[DFT (r2SCAN)] BaLa₄Si₃O₁₃ in P-6, no. 174: mass density = 5.38 g/cm3, energy relative to the most stable decomposition products = 6 meV atom⁻¹, energy of cohesion = 6.81 eV/atom
[r2SCAN+rVV10] Tl₄Si₂Te₅Se in P-1, no. 2: mass density = 6.92 g/cm3, energy relative to the most stable decomposition products = 8 meV atom⁻¹, energy of cohesion = 3.16 eV/atom
[DFT (r2SCAN)] RbB₂AsO₆ in I-42d, no. 122: mass density = 3.88 g/cm3, energy relative to the most stable decomposition products = 19 meV atom⁻¹, energy of cohesion = 5.42 eV/atom
[DFT (r2SCAN)] TmGeO in P6₃mc, no. 186: mass density = 8.43 g/cm3, energy relative to the most stable decomposition products = 32 meV atom⁻¹